At the a learned potential, at 300 K with vibrations, on a structure that the potential relaxed and DFT didn't level, LaRh6CuGa9 (space group I4mm) shows a volume at 300 K from a machine-learned potential including vibrational effects of 15.21 Å3/atom.
According to a learned potential, at 300 K with vibrations, on a structure that the potential relaxed and DFT didn't, NaAgTe (space group P4/nmm) has a volume at 300 K from a machine-learned potential including vibrational effects of 25.59 Å3/atom.